| Formula | Symmetry | System | Method | Remark | Incompressibility [GPa] |
|---|---|---|---|---|---|
| MgLaAu2Zn2 intermetallic | No. 12 | - | DFT-PBEsol | doubtful: it relaxed to a cell whose proportions differ from the given one's by over 8% | 86 |
| Cd2SnO3 (cadmium tin oxide) | No. 164 | - | MACE-MPA-0 (machine-learned potential) | - | 112 |
| Bi6Se5 (bismuth selenide) | No. 12 | - | DFT-PBEsol | - | 43 |
| BaFePdP2 (barium iron palladium phosphide) | No. 22 | - | DFT-PBEsol | - | 77 |
| CoNi2Cu2Al5 intermetallic | No. 99 | - | PET-OMat-S (machine-learned potential) | - | 142 |
| CdLa2MnO6 (cadmium lanthanum manganese oxide) | No. 146 | R3 chemical order, 57% hetero-pairs | MACE-MPA-0 (machine-learned potential) | - | 129 |
| Fe5CoRh2 intermetallic | No. 131 | - | DFT-PBEsol | - | 217 |
| Sc2In2AlN5 (scandium indium aluminum nitride) | No. 160 | - | PET-OMAD-S (machine-learned potential) | - | 192 |